r2SCAN with HSE06 band edges gives a vacant S site (Va_S) in 10H-zinc(II) sulfide (2a position with (x, y, z) = (0, 0, 0.28)) a PL FWHM (300 K, hole capture, initial charge +1) of 0.56 eV.
r2SCAN predicts that the (111) facet of A15 Mo3Pt (outermost layer half a layer of Pt, subsurface 3 Mo) has an average surface stress (fxx + fyy)/2 (positive in tension) of 0.1 N/m.
r2SCAN predicts that a neutral vacant F site (Va_F) in Ba7In2Se6F8 (space group C2/m) (4i site at (0.38, 0, 0.84), F-rich conditions) has a formation enthalpy of 4.88 eV.
r2SCAN with HSE06 band edges predicts that O vacancy in HfZr3O8 (space group I-42m) (site 8i at 0.25 0.25 0.1, in the growth that favours it most) (remark: further charges may be stable) has a defect formation energy at the valence band maximum (q = +2) of -8.13 eV, a defect formation energy at the valence band maximum (q = +1) of -3.55 eV and a defect formation energy at the valence band maximum (q = 0) of 0.90 eV.
r2SCAN+rVV10 with HSE06 band edges gives Cl on Se's site in SrTeSe2 (space group Pm) (site 2c at 0.51 0.25 0.14, in the growth that favours it most) a defect formation energy at the valence band maximum (q = +1) of 0.30 eV and a defect formation energy at the valence band maximum (q = 0) of 1.23 eV.
r2SCAN with HSE06 band edges predicts that a N dopant on an O site (N_O) in lutetium niobate (space group P2/c) (4g (0.26, 0.44, 0.98)) (remark: further charges may be stable) has a number of unpaired spins in charge state +3 of 0.00, a number of unpaired spins in charge state +2 of 1 and a number of unpaired spins in charge state -1 of 0.00.
r2SCAN+U predicts that a neutral vacant O site (Va_O) in KV(HPO3)2 (space group Cmc2_1) (Wyck. 8b, frac. coords. 0.24 0.25 0.7, O-rich environment) has a formation enthalpy of 5.01 eV.
r2SCAN+rVV10 with HSE06 band edges gives Si vacancy in Ag2SiTe3 (space group Cc) a number of unpaired spins in charge state 0 of 0.00, a number of unpaired spins in charge state -1 of 1 and a number of unpaired spins in charge state -2 of 0.00.
r2SCAN+rVV10 predicts that C8H8O2 (space group P2_1/c) has a volume of 9.1 Å3/atom.
r2SCAN+rVV10 with HSE06 band edges gives a F dopant on an O site (F_O) in trigonal hafnium molybdate (space group P-31c) (crystallographic site 12i, (x, y, z) = (0.05, 0.36, 0.8)) (remark: further charges may be stable) an ε(+/0) − Ev of 3.76 eV and an Ec − ε(+/0) of 0.91 eV.
r2SCAN gives the (010) facet of TbNiGe3 (space group Cmmm) (outermost layer 2 Ge, subsurface Ni) an average surface stress (fxx + fyy)/2 (positive in tension) of 2.0 N/m.
r2SCAN+rVV10 gives the (1-11) facet of C12H10Cl3N2Sb (space group P-1) (outermost layer H (out of CH2), subsurface HCl, H, H, half a layer of C4H2, C2Cl, CH (out of CH2) and C) a surface relaxation Δz of the outer H atoms (relative to the slab center, outward positive) of -0.36 Å.
r2SCAN gives a dilute Pd solute in La4Rh3 (space group I-43d) (remark: it replaces Rh; with a chemical potential of -1.44 eV for the replaced atom) a solution energy relative to the elemental solute of -1.61 eV.
r2SCAN gives the (010) facet of Ti3Rh2Pt (space group Cmmm) (outermost layer TiPt, subsurface TiRh) a vacuum work function of 4.27 eV.
DD-RSH-CAM predicts that antisite aluminum on the bismuth sublattice in Bi3Al5O12 (space group Ia-3d, cubic) (remark: further charges may be stable) has an ε(0/2-) − Ev of 3.92 eV and an Ec − ε(0/2-) of 1.27 eV.
r2SCAN+rVV10 gives the (10-11) facet of RbTmS2 (space group R-3m) (outermost layer half a layer of Rb, subsurface S) (remark: 4f levels left out) an average surface stress (fxx + fyy)/2 (positive in tension) of 0.5 N/m.